DFT results

1. tetragonal Ba2In7Sn (space group P-4m2), uniaxial ε_[110] = -1.5%, ε⊥ = 0: r2SCAN theoretical Eg 0.00 eV
2. monoclinic C2H4N2S2 (space group P21/c): LDA (remark: doubtful) harmonic mean of the directional hole effective masses 2.553 m₀